A neutral vacant O site in yttrium bismuth oxide Y$_3$BiO$_7$ (Cmcm) (O-rich) was studied in r2SCAN meta-GGA, where its defect formation energy equals 1.97 eV.
Within r²SCAN+rVV10, a neutral Te vacancy in In2TeS4 (I4/m) (Te-rich) is found to have a defect formation energy of 1.93 eV.
Within r2SCAN meta-GGA, a neutral vacant N site in scandium hafnium nitride ScHfN$_2$ (P$\bar{3}$m1) (N-rich) is found to have a defect formation energy of 4.64 eV.
A neutral vacant O site in lanthanum bismuth aluminum oxide LaBiAl$_2$O$_6$ (R3) (O-rich) was studied in r2SCAN meta-GGA, where its defect formation energy equals 5.46 eV.
A neutral vacant Sn site in copper aluminum tin arsenide CuAl$_2$Sn$_2$As$_5$ (C2) (Sn-rich) was studied in r2SCAN meta-GGA, where its defect formation energy equals 2.92 eV.
A neutral vacant Hf site in Hf-Sn compound Hf$_2$Sn (P6$_3$/mmc) (Hf-rich) was studied in r2SCAN meta-GGA, where its defect formation energy equals 1.00 eV.
A neutral vacant S site in barium palladium sulfide BaPdS (Cmcm) (S-rich) was studied in r2SCAN meta-GGA, where its defect formation energy equals 3.78 eV.
Within r2SCAN meta-GGA, a neutral vacant N site in Zn$_{16}$GaGe$_{15}$N$_{32}$ (P1) (N-rich) is found to have a defect formation energy of 0.62 eV.
A neutral vacant N site in scandium aluminum nitride ScAl$_2$N$_3$ (Immm) (N-rich) was studied in r2SCAN meta-GGA, where its defect formation energy equals 4.38 eV.
A neutral vacant S site in thallium bismuth indium sulfide TlBi$_4$In$_7$S$_{18}$ (Pm) (S-rich) was studied in r2SCAN meta-GGA, where its defect formation energy equals 0.60 eV.
Within r2SCAN meta-GGA, a neutral N vacancy in Mo36N19 (C2/m) (N-rich) is found to have a defect formation energy of 1.76 eV.
A neutral Al vacancy in Cr2AlC MAX phase (P63/mmc) (Al-rich) was studied in DFT (PBEsol), where its defect formation energy equals 2.18 eV.
A neutral vacant Cd site in Cu$_2$Cd$_2$Zn$_5$GeS$_{10}$ (C2) (Cd-rich) was studied in r²SCAN+rVV10, where its defect formation energy equals 2.37 eV.
Within r²SCAN+U, a neutral Mo vacancy in Mo7(PO4)6 (P-1) (Mo-rich) is found to have a defect formation energy of -0.53 eV.
Within r2SCAN meta-GGA, a neutral vacant O site in nickel tantalum tungsten oxide NiTaWO$_6$ (P4$_2$nm) (O-rich) is found to have a defect formation energy of 5.56 eV.
Within r²SCAN+rVV10, a neutral vacant Te site in cadmium beryllium telluride CdBeTe$_2$ (Pna2$_1$) (Te-rich) is found to have a defect formation energy of 2.98 eV.
A neutral vacant O site in strontium vanadium oxide SrV$_4$O$_9$ (P4/n) (O-rich) was studied in r²SCAN+U, where its defect formation energy equals 4.29 eV.
Within r2SCAN meta-GGA, a neutral vacant N site in Mo$_6$Ni$_3$GeN$_2$ (C2) (N-rich) is found to have a defect formation energy of 1.22 eV.
Within r2SCAN meta-GGA, a neutral vacant Cu site in copper cadmium indium sulfide CuCd$_3$InS$_5$ (P1) (Cu-rich) is found to have a defect formation energy of 0.96 eV.
Within r2SCAN meta-GGA, a neutral vacant N site in Be$_{13}$C$_5$N$_2$ (Pnnm) (N-rich) is found to have a defect formation energy of 5.42 eV.
A neutral vacant N site in scandium titanium iridium nitride Sc$_6$Ti$_{20}$IrN$_{27}$ (Fm$\bar{3}$m) (N-rich) was studied in r2SCAN meta-GGA, where its defect formation energy equals 1.70 eV.
Within r2SCAN meta-GGA, a neutral Bi vacancy in NaBiS2 (I41/amd) (Bi-rich) is found to have a defect formation energy of 3.11 eV.
Within r²SCAN+rVV10, a neutral vacant O site in barium hafnium tin oxide Ba$_2$HfSnO$_6$ (Fm$\bar{3}$m) (O-rich) is found to have a defect formation energy of 5.37 eV.
Within r2SCAN meta-GGA, a neutral Se vacancy in Fr3WAsSe3 (Pnma) (Se-rich) is found to have a defect formation energy of 3.37 eV.
Within r²SCAN+rVV10, a neutral Te vacancy in CsAcTe2 (Fd-3m) (Te-rich) is found to have a defect formation energy of 4.26 eV.
Within r2SCAN meta-GGA, a neutral vacant N site in sodium hafnium nitride NaHf$_4$N$_5$ (Immm) (N-rich) is found to have a defect formation energy of 3.74 eV.
Within r²SCAN+rVV10, a neutral vacant Cl site in sodium calcium nickel chloride NaCa$_2$NiCl$_3$ (P4/mmm) (Cl-rich) is found to have a defect formation energy of 4.44 eV.
Within r2SCAN meta-GGA, a neutral vacant Ba site in Ba-Ag compound BaAg (Pnma) (Ba-rich) is found to have a defect formation energy of 1.71 eV.
Within r2SCAN meta-GGA, a neutral vacant Ga site in K$_3$Ga$_3$As$_4$O$_{12}$ (I$\bar{4}$3d) (Ga-rich) is found to have a defect formation energy of 7.93 eV.
Within r2SCAN meta-GGA, a neutral C vacancy in HfV2C2 (R-3m) (C-rich) is found to have a defect formation energy of 2.39 eV.
A neutral vacant Mn site in Mn-Ru-Ga compound MnRu$_2$Ga$_3$ (P$\bar{3}$m1) (Mn-rich) was studied in r2SCAN meta-GGA, where its defect formation energy equals 0.32 eV.
Within r²SCAN+rVV10, a neutral vacant Ge site in Ga$_2$Ge$_2$AsTe (P$\bar{3}$m1) (Ge-rich) is found to have a defect formation energy of 2.28 eV.